Computed values

Compound, Space group, System, Method, Remark, Result
Sn₃Ga₂Cl₈, "C2/m, monoclinic", -, r²SCAN+rVV10, -, volume 29.8 Å³ per atom
ordered Sr₀.₈Ca₀.₂O, "I4/m, tetragonal", "Li_Sr, in the growth that favours it most", r²SCAN with HSE06 band edges, further charges may be stable, formation energy with Fermi level at valence band top (charge +1) 1.47 eV; formation energy with Fermi level at valence band top (charge 0) 1.72 eV; formation energy with Fermi level at valence band top (charge -1) 2.71 eV
ordered Hg₀.₅Cd₀.₅O, "R-3m, rhombohedral", "V_O, in equilibrium with the phases into which the crystal would decompose", r²SCAN with HSE06 band edges, further charges may be stable, formation energy with Fermi level at valence band top (charge 0) 0.69 eV
Ti₂CN, "R-3m, rhombohedral", "(10-11) face, terminated by a half-occupied layer of N, with Ti beneath", r2SCAN, -, surface energy 2.75 J/m²